Simulation summary

At the r2SCAN+rVV10 level, the barium zirconium oxide BaZrO₃ (R-3, rhombohedral) shows a magnetic moment of 0.00 μ_B/atom.